Computed values

Crystal; Case; Method; Remark; Bader charge on Ca at the site of attack [e]; AIM charge on the departing oxygen atom [e]
amorphous CaMgSi₂O₆ network; reaction Ca-O + H2O → Ca-OH + H-O of one molecule with one Ca-O bond, at one 2.56 Å bond picked as typical, with the attacked Ca bonded to 7 O, and the leaving O to 1 Si, 1 Mg and 2 Ca at angles of 92°, 93° and 96° to the bond, before the molecule comes; r²SCAN+rVV10; a learned potential made the glass; 1.64; -1.63